First-principles data

formula & case & method & remark & bond length averaged over the stretching bonds [Å] \\
\hline
(101)-oriented alpha-cristobalite SiO$_{2}$ with 4.9 Q3 Si-OH surface sites per nm² & band of the antisymmetric Ga-C stretch of CH3 bonded to Ga (2 modes per cell) at the reacting site after the step Hf-O-H* + GaMe3 → Hf-O-GaMe2* + CH4 (earlier: HfCl4 binds at O-H and loses Cl as HCl, then H2O replaces the grafted group's Cl with OH, releasing HCl (three times)), 1.6 nm² cell & rev-vdW-DF2 & the product may have lower forms & 1.959 \\
Si(111), with one OH on each top Si atom & band of the antisymmetric Si-O stretch of O bonded to two Si (one mode per cell) at the reacting site after the step O-H* + SiMe3(NMe2) → O-SiMe3* + HNMe2, 1.2 nm² cell & GGA-PBEsol & an idealized termination; the product may have lower forms & 1.648 \\
β-Si$_{3}$N$_{4}$(0001) with 6.0 NH$_{2}$/nm² and 6.0 NH/nm² & band of the Si-N stretch of NH bonded to Hf and Si (mixed with the rock of NH2 bonded to Si; one mode per cell) at the reacting site after the step N-H* + HfCp(NMe2)3 → N-Hf(C5H5)(NMe2)2* + HNMe2, 1.5 nm² cell & rev-vdW-DF2 & the product may have lower forms & 1.742 \\
clean Ru(0001) & band of the W-F stretch of F bonded to Ru and W (the higher in wavenumber of 2 such; one mode per cell) at the reacting site before the step WF5* → WF4* + F* (earlier: WF6 dissociates at its bond to F), 1.0 nm² cell & rev-vdW-DF2 & - & 2.038 \\